Computed values

formula  space group  case  method  remark  K0 [GPa]  measured
ordered Ta0.5Nb0.5W0.5Mo0.5  Imm2, orthorhombic  -  PET-MAD-S 1.6 (machine-learned potential)  -  166  -
SnSc3  Pm-3m, cubic  -  SevenNet-0 (machine-learned potential)  -  69  -
calcium bromide  Pnma, orthorhombic  -  LDA  doubtful: it relaxed to a cell whose proportions differ from the given one's by over 8%  25  -
HfMgN2  P3m1, trigonal  -  PET-OMAD-S+D3(BJ) (machine-learned potential)  -  185  -
hcp iron  -  -  MEAM (force field)  -  174  Fe (Im-3m): bulk modulus = 169.8 GPa (293 K, soft iron)
Al3Co5  P3m1, trigonal  constrained to the Cu5Al3 lattice  PBEsol  -  97  -
WTa6  C2/m, monoclinic  -  EAM (force field)  -  205  -
NiCo6Ti5  Immm, orthorhombic  -  MACE-MPA-0 (machine-learned potential)  -  170  -
Co2Rh2Ru3  C2/m, monoclinic  -  MACE-MPA-0 (machine-learned potential)  -  269  -
V4C2InSn  P-6m2, hexagonal  constrained to the V4C2SnGe lattice  r2SCAN  -  204  -
ordered In0.25Al0.75Sb0.25As0.75  P1, triclinic  -  PET-OMat-S (machine-learned potential)  -  57  -
Bi2NiMn6  P-62m, hexagonal  -  PBEsol  not the ground state  67  -
AlLiCu4  C2/m, monoclinic  -  r2SCAN  -  115  -
ordered VRhAs0.75P0.25  Pm, monoclinic  -  PET-OMat-S (machine-learned potential)  -  169  -
ordered Ge0.5Sn0.5Te  P4/mmm, tetragonal  -  GAM  -  32  -
Cu2In4AsPSe4  C222  -  PET-OMAD-S (machine-learned potential)  -  59  -